Simulation summary

TaWS2Se2 (P-6m2), neutral Ta-on-W antisite, 24-atom cell
functional: PBE+D3(BJ)
average outward relaxation of the first-neighbor shell around the defect: 0.027 Å
largest atomic shift in the host crystal: 0.029 Å

Pd₄S (P-42₁c, #114), neutral sulfur vacancy, supercell of 40 atoms
functional: PBEsol
average outward relaxation of the first-neighbor shell around the defect: -0.091 Å
largest atomic shift in the host crystal: 0.232 Å

NbCo₂Al (P4/mmm, #123), neutral aluminum-on-cobalt antisite, supercell of 32 atoms
functional: PBE
average outward relaxation of the first-neighbor shell around the defect: 0.045 Å
largest atomic shift in the host crystal: 0.127 Å

Sn2Mo2SSe7 (P3m1), neutral Se vacancy (site 2 of 7), 36-atom cell
functional: rev-vdW-DF2
average outward relaxation of the first-neighbor shell around the defect: 0.303 Å
largest atomic shift in the host crystal: 1.644 Å

ordered Ga₀.₅Al₀.₅P₀.₅As₀.₅ (Pmm2, #25), neutral phosphorus vacancy (site 3 of 3), supercell of 24 atoms
functional: r2SCAN
remark: doubtful: the cells may differ in a second way, such as a distortion that only some of them made, so their differences needn't come from the stated change
average outward relaxation of the first-neighbor shell around the defect: -0.108 Å
largest atomic shift in the host crystal: 0.877 Å

ordered BeZn₀.₅Cd₁.₅Te₃ (P1, #1), neutral tellurium vacancy (site 4 of 6), supercell of 36 atoms
functional: PBEsol
average outward relaxation of the first-neighbor shell around the defect: -0.018 Å
largest atomic shift in the host crystal: 1.339 Å

Mo4S5Se3 (P3m1), neutral Se-on-S antisite (site 4 of 5), 36-atom cell
functional: PBE+D3(BJ)
average outward relaxation of the first-neighbor shell around the defect: 0.040 Å
largest atomic shift in the host crystal: 0.046 Å

SeS (C2, #5), neutral selenium-on-sulfur antisite (site 2 of 2), supercell of 24 atoms
functional: PBEsol
average outward relaxation of the first-neighbor shell around the defect: 0.043 Å
largest atomic shift in the host crystal: 0.058 Å